crystal	symmetry	case	method	remark	result
hexagonal lanthanum bromide	-	(0001) slab, film 20.0 angstroms in thickness	DFT-PBEsol	-	valence band maximum below the vacuum level 6.44 eV
Mg2Ta2O7	P-1	(010) surface, 15.4 Å film	DFT-PBEsol	-	surface formation energy 0.89 J/m^2
CdAl₄As₄Se	R3m	(11-20) slab, film 4.0 angstroms in thickness	DFT-r2SCAN	-	electron affinity χ 3.45 eV
LaCo₂P₂	P4/nmm	(1 0 0) slab, film 4.0 angstroms in thickness	DFT-r2SCAN	doubtful	density of states within about 0.2 eV of the Fermi energy 0.514 states/eV per atom; degree of spin polarisation around E_F -7.40 %; maximum local spin moment 1.540 μB
Y₂MnSe₄	Fd-3m	-	DFT-HSE06	-	net spin moment 0.71 Bohr magnetons per atom
ScHfN2	R-3m	(11-20) surface, 6.3 Å film	HSE12s	-	WF 3.11 eV
WSnS₄	Cm	-	DFT-HSE06	-	computed energy band gap 0.00 eV
CaCu₉Cd₂	-	(100)-oriented slab, ≈8-Å-thick layer	N12-SX	-	computed energy band gap 0.00 eV
GaGeS₃	P-31m	-	rev-vdW-DF2	-	average volume per atom 20.8 A^3/atom
Ag₂Zn₈Ga	C2/m	(0 0 1) slab, film 6.3 angstroms in thickness	DFT-HSE06	doubtful	density of states within about 0.2 eV of the Fermi energy 0.208 states/eV per atom
Cs₂GeI₄	I4/mmm	(1 0 0) slab, film 14.5 angstroms in thickness	DFT-HSE06	-	mean NN distance 3.226 Å; film thickness t from the outermost nuclear positions 12.27 Å; smallest interatomic separation 2.786 Å
Mg₃NiO₄	Pm-3m	Fe dopant on a Ni site, on 1 of 8 sublattice sites	PBEsol+DMFT	-	max. long-lived d moment (PM state) 3.817 μB; largest instantaneous d-shell magnetic moment 3.839 μB
cubic titanium trialuminide	-	Ru dopant on a Ti site, 11.1% Ru doping	r²SCAN+SOC	-	density of states within about 0.4 eV of the Fermi energy 0.502 states/eV per atom
Sr₂Pt₂In	C2/c	-	AM05	-	computed energy band gap 0.00 eV
Ga5Al3P5As3	P1	Zn substituting for Al (next to 1 As, 1 Ga and 2 P), 1 in 6	DFT-HSE06	doubtful: it includes the strain energy of another functional's geometry	substitution energy 1.27 eV
FePt₃Ga	C2/c	(1 0 0) slab, film 8.7 angstroms in thickness	DFT-r2SCAN	-	density of states within about 0.2 eV of the Fermi energy 0.535 states/eV per atom; degree of spin polarisation around E_F -19.53 %; maximum local spin moment 3.538 μB
ZrTiTe₄	P2/m	-	DFT (LDA)	-	density of states within about 0.4 eV of the Fermi energy 0.451 states/eV per atom
Hf4AlC2Se	P-6m2	Br substituting for Se, 1 in 4	r²SCAN+SOC	-	density of states within about 0.4 eV of the Fermi energy 0.242 states/eV per atom
NaSrRhF₆	P312	neutral F vacancy, supercell size: 27 atoms, reference: pure elements	vdW-DF-C09	doubtful: it includes the strain energy of another functional's geometry	defect formation enthalpy ΔH_f 4.70 eV
cadmium iodide	P-3m1	2D sheet, 4-layer slab	HSE06+D3	-	valence band maximum below the vacuum level 6.99 eV
La₂Sb	Pnma	-	HSE12	-	density of states within about 0.4 eV of the Fermi energy 0.779 states/eV per atom
VPt₇	I4/mmm	(1 0 0) slab, film 5.8 angstroms in thickness	DFT-PBEsol	-	surface formation energy 2.40 J/m^2
CuAg₃Zn₂Sn₂S₈	P1	-	DFT-PBEsol	-	average volume per atom 21.6 A^3/atom
NiPdTl₁₂	I4/mmm	-	DFT-r2SCAN	-	formation energy per atom 0.05 eV per atom